Calculated properties

1. LiF(100), ligand transfer F* + SiH2Cl2 → Cl* + SiH2FCl, which hands Cl to a top Li atom (originally bonded to 5 F), 1.18 nm² cell: r²SCAN+rVV10 (remark: the saddle may be that of another motion) chlorine-lithium distance in the transition-state geometry, for the bond that forms 2.32 angstrom, silicon-fluorine distance in the transition-state geometry, for the bond that forms 1.65 angstrom, Si-Cl separation at the saddle point (bond broken in the reaction) 2.49 angstrom, F-Li separation at the saddle point (bond broken in the reaction) 3.62 angstrom, lower bound on the barrier's imaginary frequency along the reaction coordinate at the transition state 67 cm^-1